- transition state of the gas-phase protolysis Ti(N(CH3)2)2Cl2 + HI → Ti(N(CH3)2)Cl2I + HN(CH3)2, singlet path: ωB97X-D3(BJ) r_Ti–N (breaking bond) 1.91 Å, Ti-N Mayer bond order (breaking bond) 0.90, r_H–I (breaking bond) 1.74 Å, H-I Mayer bond order (breaking bond) 0.79, length of the forming Ti–I bond 4.23 Å, Mayer's bond order for the nascent titanium-iodine bond 0.07